{"formula": "monoclinic CuInTeS", "sg": "Cc, No. 9", "xc": "PBEsol", "enthalpy of mixing ΔH_mix from the I-42d end members CuInS2 and CuInTe2 [meV/atom]": 19.94}